{"formula": "cubic FeRuRhGe", "sg": "F4̄3m, no. 216", "xc": "MS-PBEl", "calculated energy gap [eV]": 0.00}
{"formula": "monoclinic Ga₂Si", "sg": "C2/m, no. 12", "xc": "DFT (LDA)", "remark": "doubtful: it includes the strain energy of another functional's geometry", "enthalpy of formation [eV atom⁻¹]": 0.20}
{"formula": "hexagonal SrPt₂Hg₃", "sg": "P6/mmm, no. 191", "xc": "DFT-PBEsol", "min. optical phonon freq. at Γ (imag. as negative) [cm⁻¹]": 20.22}
{"formula": "cubic Ni₃PtAl₈", "sg": "Pm3̄m, no. 221", "xc": "DFT-HSE06", "transverse wave speed c_T in a polycrystalline solid [km/s]": 3.173, "elastic-constant Debye temperature T_D [K]": 423.9}
{"formula": "monoclinic Mg₂ZnN₂", "sg": "C2/m, no. 12", "xc": "DFT (LDA)", "remark": "doubtful", "direction-averaged hole mass m_h (harmonic mean) [m₀]": 0.383}
{"formula": "cubic ScAg₅", "sg": "F4̄3m, no. 216", "xc": "DFT (LDA)", "cell volume per atom [Å3/atom]": 17.4}
{"formula": "ZnBeSe2", "sg": "I-42d", "xc": "PET-MAD-S 1.6+D3(BJ) (machine-learned potential)", "enthalpy of formation [eV atom⁻¹]": -0.90}
{"formula": "tetragonal Cu₂TlInSe₄", "sg": "I4̄, no. 82", "xc": "DFT-PBEsol", "calculated energy gap [eV]": 0.00}